Calculated properties

Compound & Symmetry & Theory & Remark & ΔE$_{mix}$ vs. Pnna AsTaO$_4$ and Pnna SbTaO$_4$ [meV/atom] \\
\hline
monoclinic SbAs$_3$Ta$_4$O$_{16}$ & P2, no. 3 & DFT-PBE & doubtful: the cell and its end members may not have kept one structure & -1.148 \\